First-principles data

RuSnPb in Ima2, orthorhombic / DFT (r2SCAN) (remark: doubtful: it includes the strain energy of another functional's geometry) / ΔEf: 0.09 eV per atom
CaNiSi3 in Cmmm, orthorhombic / PET-OMat-S (machine-learned potential) / ΔEf: -0.47 eV per atom
Gd2Ni7AlP3 in I-4m2 / PBE+U / ΔEf: -0.84 eV per atom
Hg3Se2Te in P31m, trigonal / DFT (r2SCAN) (remark: doubtful) / ΔEf: -0.21 eV per atom
MgMnF6 in P312, trigonal / DFT (PBEsol) / ΔEf: -2.79 eV per atom
La2NiGa4Ge2 in I4/mmm, tetragonal / DFT (r2SCAN) / ΔEf: -0.62 eV per atom
MoCr4In in F-43m, cubic / RPA@r2SCAN / ΔEf: 0.13 eV per atom
LaAgIn5 in P4/mmm, tetragonal / r2SCAN+SOC / ΔEf: -0.36 eV per atom
Pb2CdSnSe2S2 in Pm, monoclinic / PET-MAD-S 1.6 (machine-learned potential) / ΔEf: -0.61 eV per atom
CuCo3Ni2 in Amm2, orthorhombic / hybrid DFT (HSE06) (remark: doubtful: it includes the strain energy of another functional's geometry) / ΔEf: 0.01 eV per atom
BaPbRuGe2 in I4mm, tetragonal / DFT (r2SCAN) / ΔEf: -0.32 eV per atom
Cs2SnO2 in P-1, triclinic / MACE-MPA-0 (machine-learned potential) / ΔEf: -1.49 eV per atom
CsMnFeCl6 in P-31c, trigonal / hybrid DFT (HSE06) (remark: not the ground state; doubtful: it includes the strain energy of another functional's geometry) / ΔEf: -1.55 eV per atom
Ca3BeN2O in P4/mmm / TM / ΔEf: -1.57 eV per atom
MoCoPd2 in P4/mmm, tetragonal / DFT (PBEsol) / ΔEf: 0.11 eV per atom
ZrVCu2Si4 in P4mm, tetragonal / PET-OMat-S (machine-learned potential) / ΔEf: -0.39 eV per atom
UGeO4 in I41/amd / DFT (r2SCAN) / ΔEf: -2.74 eV per atom
Mo3C in Pnma, orthorhombic / hybrid DFT (HSE06) / ΔEf: 0.04 eV per atom
Cs2PdF6 in Fm-3m, cubic / hybrid DFT (HSE06) / ΔEf: -2.22 eV per atom
IrSb in P63/mmc, hexagonal / RPA@r2SCAN / ΔEf: -0.24 eV per atom
Ag2CuIn2 in C2/m, monoclinic / DFT (PBEsol) / ΔEf: 0.04 eV per atom
Ba3O in Cmme, orthorhombic / DFT (LDA) (remark: doubtful: it includes the strain energy of another functional's geometry) / ΔEf: -1.34 eV per atom
HfZr3Mo2Si4 in Immm, orthorhombic / DFT (PBEsol) / ΔEf: -0.86 eV per atom
Sn3S2Se2Te2 in P3m1, trigonal / DFT (r2SCAN) (remark: doubtful: it includes the strain energy of another functional's geometry) / ΔEf: -0.30 eV per atom